First-principles data

Crystal  Symmetry  System  Theory  Compression modulus [GPa]
Zr$_{3}$Ga$_{2}$  #127  -  PBE  113
BaCu$_{2}$Se$_{2}$  #139  without spin polarization  r²SCAN  62
V$_{6}$Ge$_{2}$Si  #189  -  r²SCAN  121
Ni$_{2}$VGa  #225  -  PBE  185
ReIrSi2  P21  -  r2SCAN+rVV10  214
ThNa2F6  P321  -  r²SCAN  58
CeLuPaO$_{6}$  #164  -  r2SCAN+U  179
RbMn$_{2}$AlO$_{6}$  #162  -  r2SCAN+rVV10  75
LiMo$_{2}$S$_{4}$F  #156  -  r2SCAN+rVV10  55
RbBe$_{2}$CN$_{3}$  #15  -  r2SCAN+rVV10  76
WCrSi  #63  without spin polarization  r²SCAN  289
Ni3BeGa2  P4/mmm  -  r²SCAN  183
Zr$_{6}$NiAl$_{2}$  #189  -  r²SCAN  109
BaPt$_{2}$Pb  #194  -  r²SCAN  63
Pa$_{2}$N$_{2}$Po  #139  -  r²SCAN  86
Ba2OTe  P4/nmm  -  r2SCAN+rVV10  41